Crystal	Symmetry	System	Functional	Result
W3O6(BO3)2	Cm	-	HSE	computed E_gap 3.78 eV
AsSBr	Ama2	-	HSE06+D3	average volume per atom 28.9 Å³ per atom
Li3Sn	Fm-3m	-	isotropic Eliashberg theory in r²SCAN	superconducting critical temperature Tc from the isotropic Eliashberg equations 0.5 K
KZn2ScTe4	C2/m	-	r²SCAN	density ρ 4.67 g/cc; formation energy ΔEcp relative to the most competing phases 50 meV per atom; atomization energy per atom 3.09 eV/atom
RbKS	Pnma	-	r²SCAN+rVV10	density ρ 2.74 g/cc; formation energy ΔEcp relative to the most competing phases -22 meV per atom; atomization energy per atom 2.88 eV/atom
rhombohedral RbGeI3	R3m	-	r²SCAN	high-frequency relative permittivity 7.14
Na2PtH6	Fm-3m	-	r²SCAN+rVV10	net magnetic moment μ 0.00 μB/atom
Cs4Br3Cl9	Pm	-	r²SCAN+rVV10	dn_avg/dP 54.64 10⁻³ per GPa; highest photoelastic stress coefficient 157.5 per TPa; largest longitudinal-mode acousto-optic figure of merit 141.03 10⁻¹⁵ s³/kg; highest value of the Brillouin figure n⁷p²/(ρv) 1633.4 10⁻⁹ m² s/kg
NaSbSe2	C2/c	-	r²SCAN, of the electrons alone, at long wavelengths	index of refraction 2.952; Δn 0.647
TlAsO3	P-31m	-	a calculation of effective masses (r²SCAN on HSE06's structure, without spin-orbit coupling)	minimum eigenvalue of the hole effective-mass tensor 0.90 m_e; hole effective mass in the heaviest direction 1.56 m_e; energy separation to the next band at the valence band maximum 0.96 eV; smallest splitting between the lowest and next conduction bands near the conduction band minimum 1.93 eV; smallest energy separation to the next band among states near the valence band maximum 0.71 eV
NaGeAs	R3m	temperature: 900	a constant relaxation time in r²SCAN with spin-orbit coupling	undoped Seebeck coefficient at 900 K -117 μV K⁻¹
perovskite-type CdGeO3	-	-	HSE	computed smallest valence-to-conduction band separation at the same k-point 2.94 eV
GaSeCl	Pnnm	-	rev-vdW-DF2	net magnetic moment μ 0.00 μB/atom
LaSnH	Cmcm	-	GGA-PBEsol	smallest principal value of the phonon-limited resistivity tensor at 300 K 23.88 micro-ohm cm; ρ_max/ρ_min over crystal directions 2.44; ρph(77 K) from Ziman's resistivity formula 5.84 micro-ohm cm; phonon-limited (1/ρ)(dρ/dT) at T = 300 K 0.42 % per K; Drude scattering time τ at 300 K 17.3 fs; unscreened plasma energy ħω_p calculated with the PBEsol functional 2.77 eV
Zn3SeS2	Pmn2_1	-	r²SCAN	electronic contribution to the dielectric constant from r2SCAN 5.77
Cu2SnS4	P-3m1	-	r²SCAN	density ρ 4.58 g/cc; atomization energy per atom 3.62 eV/atom; electronic DOS g(EF) 0.275 per eV per atom